[DFT (PBEsol)] NbMoC2 (P-3m1, no. 164), neutral carbon self-interstitial (C_i), 36-atom simulation cell, with respect to the elemental phases: defect formation energy = 1.12 eV
[DFT (PBEsol)] MgZn4O5 (R3m, no. 160), neutral zinc vacancy (VZn) (site 2 of 4), 30-atom simulation cell, with respect to the elemental phases: defect formation energy = 5.55 eV
[DFT (PBE)] TaTi3Si4 (Pmmm), neutral Ti vacancy (site 3 of 3), 32-atom cell, from the pure elements (remark: doubtful: it includes the strain energy of another functional's geometry): defect formation energy = 1.54 eV
[r2SCAN meta-GGA] Ba2SrTi3O9 (Amm2, no. 38), neutral oxygen vacancy (VO) (site 1 of 6), 30-atom simulation cell, with respect to the elemental phases (remark: doubtful: it includes the strain energy of another functional's geometry): defect formation energy = 5.78 eV
[DFT (PBE)] NbWS4, neutral sulfur vacancy (VS) (next to 2 Nb and 1 W) in a sheet, 36-atom simulation cell, with respect to the elemental phases (remark: doubtful: it includes the strain energy of another functional's geometry): defect formation energy = 2.53 eV
[r2SCAN meta-GGA] layered LiCoO2, neutral hydrogen in an interstitial position (H_i), biaxially strained by +2% in the (0001) plane, supercell of 28 atoms, pure-element chemical potentials (remark: doubtful: it includes the strain energy of another functional's geometry): defect formation energy = 1.56 eV
[DFT (PBE)] Hf2GaSb3 (P-4m2, no. 115), neutral antimony vacancy (VSb) (8-fold site), 24-atom simulation cell, with respect to the elemental phases (remark: doubtful: it includes the strain energy of another functional's geometry): defect formation energy = 1.70 eV
[r2SCAN meta-GGA] In7PAs6 (R3), neutral In vacancy (site 1 of 3), 28-atom cell, from the pure elements: defect formation energy = 4.22 eV